Formula, Space group, Case, Theory, Remark, Computed maximum bandgap in the neighbourhood of the Fermi energy [eV], Computed E_LUMO − E_HOMO [eV]
HfPt4S4Se6, Cm, "Te substituting for Se (site 3 of 6), 1 in 12", HISS+SOC, -, 1.093, 1.093
CdHgZn2S4, I-4, "neutral Cd vacancy, 32-atom cell", AK13, "doubtful: the moment doesn't fit the electron count, so bands are partly filled on this k-mesh", 2.256, 0.000